compound, system, functional, remark, impurity segregation energy with respect to the substitutional position in bulk Ru (negative = attractive) [eV]
Zn atom at the [1-210]-axis symmetric tilt grain boundary on the (10-13) plane of hcp Ru, "solute replacing Ru at 3.6 Å from the GB plane, coverage of 1 atom per 0.67 nm²", DFT-r2SCAN, this method missed its lab check, -0.09